Computed values

DFT-r2SCAN predicts that monoclinic Cr₂Ta₂Ti₂C₃ (C2/m, no. 12) has a Cr-site bond length averaged over the 3 nearest neighbours of 2.017 Å.